Computed values

Task: estimate the r²SCAN result for the O-decorated V_N near the interface between Si3N4 and the polar Al0.25Ga0.75N surfaces (interface 2, Al0.25Ga0.75N (000-1) (N face)/amorphous Si3N4, d = 1.4 Å into the Si3N4) (remark: one site in one model; the same calculation in HSE06 missed its lab check).
Answer: energy of the +1/-1 transition level relative to the valence-band edge of Al0.25Ga0.75N 2.58 eV